Simulation summary

r²SCAN+rVV10 predicts that a Cl atom (bonded to Al and Ni of the surface) of reacted WCl6 (split into Cl4W (on Al and Ni) and 2 × Cl (on Al and Ni)) on bare NiAl(110) (coverage 1.08 per nm²) (remark: other products may be lower) has a bond length Cl-Al (to the surface) of 2.28 Å, a bond length Cl-Ni (to the surface) of 2.35 Å and a height above the adsorbate-free surface's top heavy atom of 1.8 Å.

r²SCAN+rVV10 predicts that a Cl atom (bonded to Al; accepting an H bond from O; one of 2 alike) of intact adsorbed AlCl3 on OH-terminated amorphous InGaZnO4 (6.9 OH nm⁻²) (coverage 0.86 per nm²) (remark: one small patch, and a learned potential made the glass; the surface is metastable, as it has a lower form; a bond of the surface opens) has a bond length Cl-Al of 2.14 Å, a hydrogen-bond length from H to its acceptor (accepted from O) of 2.36 Å and a height above the adsorbate-free surface's top heavy atom of 2.2 Å.